Task: estimate the DFT-r2SCAN result for ZrTi2NiPd3As4 (Pm).
Answer: Zr-site V_zz -4.74 ×10²¹ V/m², asymmetry parameter of the electric field gradient at Zr 0.88, Zr quadrupolar coupling constant C_Q (absolute value) 20.2 MHz, max. NQR freq. (Zr) 5.43 MHz, Ni-site V_zz 0.82 ×10²¹ V/m² and asymmetry parameter of the electric field gradient at Ni 0.80